Calculated properties

Q: What does the filling of voids (r²SCAN) give for tetragonal ZrOTe [P4/nmm, tetragonal] (element: Li)?
A: The lithium atoms accommodated per host formula unit is 0.5.